compound, symmetry, system, functional, remark, result
MgBe₂F₆, P4₃2₁2, -, r²SCAN, -, calculated density 2.11 g/cm^3; signed distance to the hull of all other phases (positive above) 74 meV per atom; atomization energy per atom 5.16 eV atom⁻¹
Y₂Mo₃N₆, P6₃/mcm, -, r²SCAN, -, mean atomic volume 11.8 Å^3/atom
RuOsSi₃, Pbcn, -, r²SCAN, -, mean atomic volume 13.8 Å^3/atom
B2 ScRu, Pm-3m, (211) surface, r²SCAN, -, work function Φ 3.70 eV
Mo₂Te₃Se, P2₁/m, -, HSE, -, "calculated smallest direct band-gap energy E_g,dir 1.32 eV; calculated SOC-corrected band gap 1.10 eV"
Na₂ZnNiO₄, P2/m, -, r²SCAN, the magnetic order is undecided, max. atomic moment 0.07 Bohr magnetons; μ_0M 0.01 T; energy gain of the FM state over the most stable alternative spin configuration 1 meV per magnetic atom
NbTe₂ (niobium ditelluride), R3m, -, r²SCAN+D4, -, formation enthalpy -0.55 eV atom⁻¹
TlCuZn14S16, Cm, -, r²SCANh, -, calculated bandgap energy 1.46 eV